Calculated properties

We ran DFT-r2SCAN on near-interface V_O in a HfO2/SiO2/Si(001) heterostructure (0.1 Å into amorphous HfO2 from interface 3 (the second SiO2/HfO2 interface), site bonded to 2 Hf + 1 Si) (remark: one site in one model; one charge is only metastable; the same calculation in HSE06 missed its lab check) and found that its thermodynamic transition level ε(+1/0) relative to the Si valence band maximum is -1.15 eV.